Calculated properties

| crystal | system | functional | remark | result |
|---|---|---|---|---|
| amorphous In2O3 | In atom (bonded to 5 O; to 6 O without the defect; 2.52 Å from the defect) at an O vacancy (charge +2; the missing O was bonded to 3 In; nearest metals In at 2.5 Å, In at 2.7 Å, In at 2.8 Å, In at 2.9 Å and In at 3.6 Å) | HSE06 on r²SCAN geometries | such values missed their lab check, which had only other elements; a learned potential made the glass | C_Q(¹¹⁵In) 281 MHz |
| low-density a-InGaZnO4 (ρ = 4.75 g/cm³) | In atom (bonded to 4 O and 1 H; to 5 O without the defect; 2.14 Å from the defect) at an O vacancy holding one H (charge +1; as H on metal; the missing O was bonded to 3 In; nearest metals In at 1.9 Å, In at 2.1 Å, In at 2.1 Å, Zn at 3.2 Å and Zn at 3.4 Å) | r2SCAN | such values missed their lab check, which had only other elements; a learned potential made the glass | C_Q(¹¹⁵In) 319 MHz; quadrupolar asymmetry parameter η_Q 0.09 |
| amorphous In-Ga oxide (In:Ga = 2:1) | In atom (bonded to 6 O; 3.93 Å from the defect) at interstitial H (charge +1; as a hydroxyl; nearest metals Ga at 2.5 Å, Ga at 2.6 Å, Ga at 2.6 Å, In at 2.8 Å and In at 2.9 Å) | LAK on r²SCAN geometries | such values missed their lab check, which had only other elements; a learned potential made the glass | C_Q(¹¹⁵In) -218 MHz |
| amorphous In-Ga-Zn oxide (In:Ga:Zn = 3:1:1) | In atom (bonded to 6 O; 3.00 Å from the defect) at interstitial H (charge -1; as a hydroxyl; nearest metals Ga at 2.5 Å, In at 2.7 Å, In at 3.0 Å, In at 3.0 Å and In at 3.3 Å) | r2SCAN | such values missed their lab check, which had only other elements; a learned potential made the glass; it may ionize in a larger cell; metals trap two of the electrons, and in HSE06 such forms are almost never as stable as charge +1; includes a lasting rearrangement of the glass; the sign means little, as η is near 1 | C_Q(¹¹⁵In) 185 MHz; quadrupolar asymmetry parameter η_Q 0.95 |